Calculated properties

HISS predicts that rhombohedral Sn3Te2Se in #155 has a mean density of states in a window of roughly ±0.2 eV centred on EF of 0.273 states/eV per atom.
hybrid DFT (HSE06) gives SnMoTe4 in P-6m2 (on the lattice of TiMoTe4) a computed band-gap energy of 0.00 eV.
PET-OMAD-S (machine-learned potential) predicts that monoclinic Al3PAsSb in #8 (under 1.5 GPa) has a direction-averaged lattice contribution to the thermal conductivity at 300 K of 26.15 W/m-K and an average lattice thermal conductivity of the isotopically pure crystal at 300 K of 26.49 W/m-K.
r²SCAN+SOC gives NbWB in Cmcm a mean density of states in a window of roughly ±0.2 eV centred on EF of 0.288 states/eV per atom.